{"formula": "Sc₅Ru₄Au", "sg": "P4/mmm, #123", "xc": "DFT (r2SCAN)", "volume [Å³ per atom]": 17}
{"formula": "SmCoGe", "sg": "Pnma, #62", "xc": "DFT (r2SCAN)", "volume [Å³ per atom]": 19}
{"formula": "SrLaNiRuO6", "sg": "Cm", "xc": "DFT (r2SCAN)", "volume [Å³ per atom]": 12}
{"formula": "Gd₃Au₂In₃", "sg": "P6̄2m, #189", "xc": "r2SCAN+rVV10", "volume [Å³ per atom]": 25}